crystal	space group	case	functional	remark	result	measured
Ti4InAlO2	P-6m2	+1.6% biaxial strain in the (10-10) plane	PBE	-	lattice constant c 14.44 Å; density 5.396 g/cm³; mean distance to the nearest neighbour 2.336 Å; shortest distance from In to its first shell of neighbours 2.979 Å; longest distance from In to its first shell of neighbours 3.039 Å; strain normal to the (10-10) plane -1.121 %	-
TaWCo6	P-6m2	+1.2% uniaxial strain along [11-20]	PBEsol	-	lattice constant c 4.068 Å; density 13.02 g/cm³; mean distance to the nearest neighbour 2.462 Å; shortest distance from Co to its first shell of neighbours 2.411 Å; longest distance from Co to its first shell of neighbours 2.715 Å; mean transverse strain -0.324 %	-
SbCoO₃	R3, rhombohedral	-	PBE	doubtful	lattice constant c 14.50 Å	-
wurtzite AlSb	P63mc	-0.75% biaxial strain in the (10-10) plane	PBEsol	-	lattice constant c 7.106 Å; density 4.254 g/cm³; mean distance to the nearest neighbour 2.658 Å; shortest distance from Sb to its first shell of neighbours 2.658 Å; longest distance from Sb to its first shell of neighbours 2.665 Å; strain normal to the (10-10) plane 0.519 %	unstrained AlSb (F-43m): density = 4.28 g/cm³
NbTaTiC₃	P3m1, trigonal	(101̄0) biaxial strain, ε = +2.25%	LDA	-	lattice constant c 7.721 Å; density 9.189 g/cm³; mean distance to the nearest neighbour 2.178 Å; shortest distance from Ti to its first shell of neighbours 2.155 Å; longest distance from Ti to its first shell of neighbours 2.213 Å; strain normal to the (10-10) plane -1.341 %	-
InAg	P4/mmm, tetragonal	(100) biaxial strain, ε = +1%	PBEsol	-	lattice constant c 4.227 Å; density 9.358 g/cm³; mean distance to the nearest neighbour 3.009 Å; shortest distance from Ag to its first shell of neighbours 3.009 Å; longest distance from Ag to its first shell of neighbours 3.107 Å; strain normal to the (100) plane -2.212 %	-
MnFePt6	P4/mmm	+0.8% biaxial strain in the (100) plane	PBEsol	-	lattice constant c 7.798 Å; density 18.29 g/cm³; mean distance to the nearest neighbour 2.720 Å; shortest distance from Pt to its first shell of neighbours 2.715 Å; longest distance from Pt to its first shell of neighbours 2.773 Å; strain normal to the (100) plane -0.904 %	-
alpha-quartz germania	P3₂21, trigonal	(101̄0) biaxial strain, ε = -1%	PBE	-	lattice constant c 5.708 Å; density 4.081 g/cm³; mean distance to the nearest neighbour 1.764 Å; shortest distance from Ge to its first shell of neighbours 1.764 Å; longest distance from Ge to its first shell of neighbours 1.770 Å; strain normal to the (10-10) plane 0.785 %	unstrained GeO2 (hexagonal, P3121): density = 4.23 g/cm³ (298 K); unstrained GeO2 (α-quartz type, P3121): a = 4.987, c = 5.652 Å (299 K)
NiCoK₂F₆	P4/mmm, tetragonal	(001) biaxial strain, ε = +1%	PBEsol	doubtful: the cells may be in different spin or electronic states, so their differences needn't come from the stated change	lattice constant c 7.909 Å; density 3.999 g/cm³; mean distance to the nearest neighbour 2.150 Å; shortest distance from Co to its first shell of neighbours 2.003 Å; longest distance from Co to its first shell of neighbours 2.017 Å; strain normal to the (001) plane -1.903 %	-
Ta₃NbSi₄	Pmmm, orthorhombic	at 5 GPa	r2SCAN	doubtful	lattice constant c 9.320 Å; longest distance from Ta to its first shell of neighbours 3.148 Å	-
chalcopyrite copper gallium sulfide	-	(100) biaxial strain, ε = +2.4%	r2SCAN	-	lattice constant c 10.76 Å; density 4.326 g/cm³; mean distance to the nearest neighbour 2.309 Å; shortest distance from S to its first shell of neighbours 2.308 Å; longest distance from S to its first shell of neighbours 2.313 Å; strain normal to the (100) plane -2.842 %	unstrained CuGaS2 (chalcopyrite, I-42d): a = 5.347, c = 10.474 Å (298 K), density = 4.35 g/cm³
Pb2ZnI6	P3m1	-	PBE+D3(BJ)	doubtful	lattice constant c 21.03 Å	-
In₂AsSb	R3̄m, rhombohedral	(101̄0) biaxial strain, ε = -1%	PBE	-	lattice constant c 21.32 Å; density 6.761 g/cm³; mean distance to the nearest neighbour 2.916 Å; shortest distance from In to its first shell of neighbours 2.861 Å; longest distance from In to its first shell of neighbours 3.085 Å; strain normal to the (10-10) plane 1.120 %	-
GeSi₃	P3m1, trigonal	(101̄0) biaxial strain, ε = +2%	PBE	-	lattice constant c 6.574 Å; density 2.969 g/cm³; mean distance to the nearest neighbour 2.403 Å; shortest distance from Si to its first shell of neighbours 2.390 Å; longest distance from Si to its first shell of neighbours 2.483 Å; strain normal to the (10-10) plane -0.816 %	-
Ba2AgAuBi2	P-6m2	-2% uniaxial strain along [0001]	LDA	doubtful	lattice constant c 8.845 Å	-
Ga₂Cd₃Pt₃	Pmm2, orthorhombic	[001] axis strained uniaxially by +1.6%	PBE	doubtful	lattice constant c 4.942 Å	-
InZr₂S₃	P3̄m1, trigonal	(101̄0) biaxial strain, ε = +0.8%	PBE	-	lattice constant c 11.42 Å; density 4.879 g/cm³; mean distance to the nearest neighbour 2.730 Å; shortest distance from In to its first shell of neighbours 3.466 Å; longest distance from In to its first shell of neighbours 3.703 Å; strain normal to the (10-10) plane -0.462 %	-
O3-NaCoO2	R-3m	+1% uniaxial strain along [1-100]	PBEsol	-	lattice constant c 15.34 Å; density 5.075 g/cm³; mean distance to the nearest neighbour 2.023 Å; shortest distance from Co to its first shell of neighbours 1.926 Å; longest distance from Co to its first shell of neighbours 1.935 Å; mean transverse strain -0.250 %	unstrained NaCoO2 (rhombohedral, ABCABC oxygen packing, R-3m): a = 2.88, c = 15.58 Å (powder)
Sc2BiFeO6	R3	+4.5% biaxial strain in the (11-20) plane	PBEsol	-	lattice constant c 14.86 Å; density 5.904 g/cm³; mean distance to the nearest neighbour 2.041 Å; shortest distance from Bi to its first shell of neighbours 2.323 Å; longest distance from Bi to its first shell of neighbours 2.433 Å; strain normal to the (11-20) plane -3.979 %	-
GaIn₃N₂As₂	P4̄m2, tetragonal	(100) biaxial strain, ε = +1%	PBEsol	-	lattice constant c 22.18 Å; density 6.149 g/cm³; mean distance to the nearest neighbour 2.271 Å; shortest distance from N to its first shell of neighbours 2.102 Å; longest distance from N to its first shell of neighbours 2.232 Å; strain normal to the (100) plane -1.412 %	-
tin dioxide	P6₃mc, hexagonal	(0001) biaxial strain, ε = +4.5%	PBE+D3(BJ)	doubtful	lattice constant c 8.086 Å	-
Al₂CuIr	P4/mmm, tetragonal	(100) biaxial strain, ε = -3%	PBE	-	lattice constant c 5.851 Å; density 9.562 g/cm³; mean distance to the nearest neighbour 2.595 Å; shortest distance from Ir to its first shell of neighbours 2.605 Å; longest distance from Ir to its first shell of neighbours 2.605 Å; strain normal to the (100) plane 5.546 %	-
ZrHfSr₂O₆	I4/m, tetragonal	(110) biaxial strain, ε = -2%	PBE	-	lattice constant c 8.205 Å; density 6.566 g/cm³; mean distance to the nearest neighbour 2.171 Å; shortest distance from Zr to its first shell of neighbours 2.055 Å; longest distance from Zr to its first shell of neighbours 2.130 Å; strain normal to the (110) plane 1.182 %	-
BiSbTe₃	R3m, rhombohedral	[112̄0] axis strained uniaxially by -4.5%	PBE+D3(BJ)	-	lattice constant c 30.51 Å; density 7.429 g/cm³; mean distance to the nearest neighbour 3.040 Å; shortest distance from Te to its first shell of neighbours 2.984 Å; longest distance from Te to its first shell of neighbours 3.226 Å; mean transverse strain 1.439 %	-